{"formula": "ordered Pt2Ge0.5Si0.5", "sg": "P-6m2", "xc": "PBEsol", "volume [Å^3/atom]": 14.9}
{"formula": "IrCuAl5", "sg": "Cm", "xc": "r2SCAN", "volume [Å^3/atom]": 15.0}
{"formula": "Si3As4", "sg": "I-43d", "xc": "PBEsol", "volume [Å^3/atom]": 20.5}
{"formula": "TaVN2", "sg": "P3m1", "xc": "PET-OMat-S (machine-learned potential)", "remark": "doubtful: it relaxed to a cell whose proportions differ from the given one's by over 8%", "volume [Å^3/atom]": 12.1}